First-principles data

compound & system & functional & unpaired electron number in the q = +2 state & unpaired electron number in the q = +1 state & unpaired electron number in the q = 0 state & unpaired electron number in the q = -1 state & m$_{loc}$(Fe), q = +2, PAW-sphere projection [μ_B] & m$_{loc}$(Fe), q = +1, PAW-sphere projection [μ_B] \\
\hline
wurtzite GaN & iron on the gallium site & r2SCAN & 3 & 4 & 5 & 4 & 2.82 & 3.47 \\